Simulation summary

crystal, space group, method, work function φ [eV]
(111) Y3In5 surface, #63, GGA-PBE, 3.57